[HSE06] tetragonal Cu₃SbTe₄ (I4̄2m, #121), neutral Cu vacancy (VCu) (site 1 of 2), 40 atoms per supercell: electronic DOS in a window of about ±0.4 eV centered on the Fermi energy = 0.212 states/eV per atom
[r²SCAN] cubic Sc₆Al₂CO (Fm3̄m, #225), Zn substituting for Al (ZnAl), 1 in every 8 substituted: lattice parameter along the a axis = 8.864 Å, mean distance between the dopant and its 12 nearest neighbours = 3.125 Å, atomic volume change ΔΩ/Ω0 = -0.150 %
[PBEsol] In2SnSe (I-42d), (110) surface, 4.5 Å film: surface energy per unit area = 0.32 J/m²
[PBEsol] tetragonal Sr₃Au₂Sn (101) surface (P4/mmm, #123), 7.2-Å-thick slab: electronic DOS in a window of about ±0.2 eV centered on the Fermi energy = 0.441 states/eV per atom
[optB86b-vdW] cubic MgLaAgIn (110) surface (F4̄3m, #216), 5.1-Å-thick slab (remark: doubtful: it includes the strain energy of another functional's geometry): surface energy per unit area = 0.97 J/m²
[HSE06] monoclinic Sc₆Cu₂O (P2₁/c, #14), neutral O vacancy (VO), vs. pure elements, 36 atoms/cell (remark: doubtful: it includes the strain energy of another functional's geometry): defect formation enthalpy ΔHf = 6.42 eV
[PBEsol] CdBe2SeS2 (Cc): CBM effective mass = 0.42 m₀
[WC] tetragonal Ba₂S (P4/nmm, #129), P substituting for S (PS), 1 in every 8 substituted: electronic DOS in a window of about ±0.4 eV centered on the Fermi energy = 0.613 states/eV per atom
[PBEsol+DMFT] rhombohedral V₃CrSe₈ (R3̄m, #166): highest long-lived on-site d-electron moment in the paramagnetic (PM) phase = 2.702 μ_B, largest instantaneous d-shell magnetic moment = 3.079 μ_B
[WC] cubic Nb₂VMo (110) surface (F4̄3m, #216), 6.7-Å-thick slab (remark: doubtful: it includes the strain energy of another functional's geometry): surface energy per unit area = 2.72 J/m²
[HSE12s] tetragonal Y₃Zn₂Ga (P4/mmm, #123), neutral Zn vacancy (VZn), 24 atoms per supercell: electronic DOS in a window of about ±0.4 eV centered on the Fermi energy = 0.652 states/eV per atom
[MS-B86bl] monoclinic Sn₃Se₄ (110) surface (C2/m, #12), 7.6-Å-thick slab (remark: doubtful: it includes the strain energy of another functional's geometry): surface energy per unit area = 0.20 J/m²
[MVS] trigonal Hf₆NO (P3̄1c, #163), S substituting for N (SN), 1 in every 4 substituted: electronic DOS in a window of about ±0.4 eV centered on the Fermi energy = 0.439 states/eV per atom
[LDA] orthorhombic YCu₃Al₂ (Cmcm, #63): electronic DOS in a window of about ±0.4 eV centered on the Fermi energy = 0.430 states/eV per atom
[HSE06] tetragonal AgBiSb₂Te₄ (I4/mmm, #139): mean atomic volume = 30.1 Å³ per atom
[MACE-MPA-0 (machine-learned potential)] orthorhombic Sn₂GeSi (Ama2, #40), neutral Ge interstitial (Geᵢ), vs. pure elements, 32 atoms/cell: defect formation enthalpy ΔHf = 1.46 eV